First-principles data

With r2SCAN+rVV10 on rev-vdW-DF2 geometries, we obtain for an ordered monolayer of the carboxylic acid C5H10O2 (R-COOH → RCOO* + H*, R = butyl, H* on a surface anion) on bare RuO2(110) (remark: not checked against measurements; r2SCAN+rVV10's magnetism here may be an artefact; a small difference, which magnifies errors; at one density or more, without spin, though the layer may be magnetic) a reaction energy per added molecule (on going from 2.55 to 3.40 per nm², negative if favourable) of -1.5 eV.
Calculations on an ordered monolayer of the amine C6H7N (R-NH2 → RNH2*, R = phenyl) on bare rutile TiO2(110) with r2SCAN+rVV10 on rev-vdW-DF2 geometries (remark: not checked against measurements; sensitive to the slab's thickness; a small difference, which magnifies errors) yield a reaction energy per added molecule (on going from 2.61 to 3.49 per nm², negative if favourable) of -1.0 eV.
With optB88-vdW on rev-vdW-DF2 geometries, we obtain for an ordered monolayer of the amine C18H39N (R-NH2 → RNH2*, R = octadecyl) on bare Rh(111) (remark: not checked against measurements; a small difference, which magnifies errors) a reaction energy per added molecule (on going from 4.02 to 4.60 per nm², negative if favourable) of -2.2 eV and a reaction energy per added molecule (on going from 4.60 to 5.36 per nm², negative if favourable) of -2.0 eV.
Calculations on an ordered monolayer of the alkyne C6H10 (R-C≡CH → RCC* + ½ H2, R = butyl) on bare Ag(111) substrate with optB88-vdW on rev-vdW-DF2 geometries (remark: not checked against measurements; a small difference, which magnifies errors) yield a reaction energy per added molecule (on going from 3.97 to 4.63 per nm², negative if favourable) of -0.3 eV and a reaction energy per added molecule (on going from 4.63 to 5.56 per nm², negative if favourable) of -0.4 eV.